DFT results

rhombohedral In₅P₄As [No. 160] / PET-MAD-S 1.6 (machine-learned potential) / heat of formation: -0.37 eV atom⁻¹
GeHfCSn [R3m] / DFT (LDA) / heat of formation: 0.24 eV atom⁻¹
cubic NdLaCrGa₆ [No. 216] / PET-OMat-S (machine-learned potential) / heat of formation: -0.49 eV atom⁻¹
monoclinic SnPtSSe₃ [No. 6] / rev-vdW-DF2 / heat of formation: -0.41 eV atom⁻¹
α-Si3N4 [P31c] / TPSS (remark: doubtful: it includes the strain energy of another functional's geometry) / heat of formation: -1.17 eV atom⁻¹; vs observed: formation enthalpy = -850.9 kJ/mol (α)
rhombohedral ScGaMgO₄ [No. 160] / WC (remark: doubtful: it includes the strain energy of another functional's geometry) / heat of formation: -2.82 eV atom⁻¹
cubic Ca₂SbPS₆ [No. 225] / SevenNet-0 (machine-learned potential) / heat of formation: -0.60 eV atom⁻¹
monoclinic TeMoO₆ [No. 11] / DFT (PBE) (remark: doubtful: it includes the strain energy of another functional's geometry) / heat of formation: -0.95 eV atom⁻¹